formula	space group	case	functional	result	experiment
HfZrTiN3	P3m1	-	PBE	a 3.168 Å; length of lattice vector c 7.711 Å; ρ 8.907 g/cc; mean nearest-neighbour (NN) spacing 2.212 Å; shortest Zr nearest-neighbour distance 2.266 Å; distance from Zr to its farthest first-shell neighbor 2.309 Å	-
Al	Fm-3m	-1% uniaxial strain parallel to [111]	PBEsol	a 4.009 Å; ρ 2.781 g/cc; mean nearest-neighbour (NN) spacing 2.823 Å; shortest Al nearest-neighbour distance 2.823 Å; distance from Al to its farthest first-shell neighbor 2.847 Å; average lateral strain 0.301 %	unstrained Al (Fm-3m): a = 4.05 Å (99.5% purity), density 2707 kg/m³ (293 K, 99.5% pure)